Calculated properties

MgNbRuAl [F-43m, No. 216], neutral aluminum on the niobium site, 32-atom supercell, elemental reference states
functional: optB86b-vdW
remark: doubtful: it includes the strain energy of another functional's geometry
defect formation energy: 0.67 eV

VFe2Pt9 [P4/mmm, No. 123], neutral vanadium on the platinum site (site 1 of 4), 48-atom supercell, elemental reference states
functional: PET-OMat-S (machine-learned potential)
defect formation energy: -0.62 eV

Sr2TiAlO6 [Fm-3m, No. 225], neutral vacant strontium site, 40-atom supercell, elemental reference states
functional: PBEsol
defect formation energy: 9.23 eV

ordered Sn0.5Ge0.5Te [C2, No. 5], neutral vacant tin site (site 3 of 3), 36-atom supercell, elemental reference states
functional: r2SCAN+SOC
remark: doubtful: it includes the strain energy of another functional's geometry
defect formation energy: 0.50 eV

Mg3Cd2HgTe6 [Cm, No. 8], neutral vacant tellurium site (site 3 of 6), 36-atom supercell, elemental reference states
functional: LDA
remark: doubtful: it includes the strain energy of another functional's geometry
defect formation energy: 2.29 eV

PtNi3 [I4/mmm, No. 139], neutral vacant platinum site, Ni-rich case, periodic cell with 32 atoms
functional: r2SCAN+rVV10
remark: doubtful: it includes the strain energy of another functional's geometry
defect formation energy: 2.00 eV

W3MoSe5Te3 [P1, No. 1], neutral vacant tungsten site (next to 3 Se and 3 Te), 24-atom supercell, elemental reference states
functional: MS2
remark: doubtful: it includes the strain energy of another functional's geometry
defect formation energy: 3.44 eV

PbC4O4 [I4_1/amd, No. 141], neutral native oxygen interstitial, 36-atom supercell, elemental reference states
functional: r2SCAN
defect formation energy: 2.55 eV

MgSn2HgTe4 [P2/m], neutral Hg vacancy, 32-atom cell, from the pure elements
functional: HSE06
remark: doubtful: it includes the strain energy of another functional's geometry
defect formation energy: 0.12 eV

HfTiMoCo [F-43m, No. 216], neutral molybdenum on the hafnium site, 32-atom supercell, elemental reference states
functional: optB86b-vdW
remark: doubtful: it includes the strain energy of another functional's geometry
defect formation energy: 0.16 eV

Hf2Sn2S5Se3 [P3m1], neutral S vacancy (site 5 of 5), 48-atom cell, from the pure elements
functional: rVV10
defect formation energy: 4.25 eV

Y4Rh3Pd [P4/mmm, No. 123], neutral vacant rhodium site (site 2 of 3), 32-atom supercell, elemental reference states
functional: r2SCAN+SOC
remark: doubtful: it includes the strain energy of another functional's geometry
defect formation energy: 1.82 eV

ScAlN2 [Pmm2], neutral Al vacancy (site 1 of 3), 48-atom cell, from the pure elements
functional: r2SCAN
defect formation energy: 7.57 eV

GaAlTeSe [P3m1, No. 156], neutral selenium on the gallium site (next to 1 Al and 3 Te), 48-atom supercell, elemental reference states
functional: LDA
remark: doubtful: it includes the strain energy of another functional's geometry
defect formation energy: 1.73 eV

Ta5Ru6Ni [Immm], neutral Ni-on-Ru antisite (next to 1 Ni, 5 Ru and 7 Ta), 24-atom cell, from the pure elements
functional: SevenNet-0 (machine-learned potential)
defect formation energy: 0.59 eV

Si13C [Imm2, No. 44], neutral native silicon interstitial, C-rich case, periodic cell with 28 atoms
functional: LAK
remark: doubtful: it includes the strain energy of another functional's geometry
defect formation energy: 2.20 eV

Mg4In3Ga2 [C2/m, No. 12], neutral magnesium on the indium site (next to 4 In and 8 Mg), 36-atom supercell, elemental reference states
functional: MACE-MPA-0 (machine-learned potential)
defect formation energy: 0.10 eV

WMo2Se6, neutral molybdenum on the selenium site (next to 2 Mo and 1 W) in a sheet, 27-atom supercell, elemental reference states
functional: PET-OMat-S (machine-learned potential)
defect formation energy: 4.88 eV

Hf2Se3 [R-3, No. 148], neutral hydrogen interstitial, Se-rich case, periodic cell with 30 atoms
functional: r2SCAN
defect formation energy: 0.28 eV

Ga2Al2PAs3 [Pmm2, No. 25], neutral hydrogen interstitial, 32-atom supercell, elemental reference states
functional: LDA
remark: doubtful: it includes the strain energy of another functional's geometry
defect formation energy: 1.67 eV

Hf3C2Sn MAX phase, neutral boron interstitial, 36-atom supercell, elemental reference states
functional: HSE06
remark: doubtful: it includes the strain energy of another functional's geometry
defect formation energy: 3.08 eV

Ta5NbMo6 [Immm, No. 71], neutral boron interstitial, 24-atom supercell, elemental reference states
functional: r2SCAN
defect formation energy: 1.22 eV

Mg6GaSn [P4/mmm, No. 123], neutral vacant magnesium site (next to 4 Ga and 8 Mg), 32-atom supercell, elemental reference states
functional: PET-OMat-S (machine-learned potential)
defect formation energy: 0.44 eV

FeCo7 [Fm-3m], neutral Fe vacancy, 32-atom cell, Fe-rich
functional: PBEsol
defect formation energy: 2.08 eV

Ge2HfTiO6 [R3m, No. 160], neutral vacant oxygen site (site 1 of 2), 40-atom supercell, elemental reference states
functional: PBEsol
defect formation energy: 5.06 eV

V13Pd3 [Amm2], neutral Pd-on-V antisite (site 2 of 7), 32-atom cell, Pd-rich
functional: r2SCAN+SOC
remark: doubtful: it includes the strain energy of another functional's geometry
defect formation energy: -0.62 eV

NaBa3NbO6 [R-3c], neutral Nb vacancy, 44-atom cell, from the pure elements
functional: r2SCAN
defect formation energy: 16.25 eV

BeB2C2 [Pmmn, No. 59], neutral lithium interstitial, 40-atom supercell, elemental reference states
functional: HSE06
remark: doubtful: it includes the strain energy of another functional's geometry
defect formation energy: 0.28 eV

Y4Ni3Bi8 [P-4m2, No. 115], neutral bismuth on the nickel site (site 3 of 3), 30-atom supercell, elemental reference states
functional: HSE06
remark: doubtful: it includes the strain energy of another functional's geometry
defect formation energy: 2.19 eV

Ni3InSnS2 [R-3m], neutral In vacancy, 28-atom cell, from the pure elements
functional: OFR2
remark: doubtful
defect formation energy: 1.49 eV

Pb6SnS7 [Immm, No. 71], neutral copper interstitial, 28-atom supercell, elemental reference states
functional: r2SCAN
remark: doubtful
defect formation energy: 1.27 eV

Rh3Cu5 [R-3m, No. 166], neutral rhodium on the copper site (site 2 of 3), Cu-rich case, periodic cell with 32 atoms
functional: PBEsol
defect formation energy: -0.21 eV